a-SiO2 (4.1 OH/nm²), thiophene adsorbed, 1.45 nm² surface unit cell, gas-phase pressure of 10 Pa
functional: transition-state theory on r2SCAN+rVV10
remark: not checked against measurements; one patch of a glass that a learned potential made; the reference surface relaxed to a lower form; the slab has a lower form
log10(equilibrium coverage) of the molecularly adsorbed species at 250 °C, as a fraction of sites and with reactions neglected: -5.9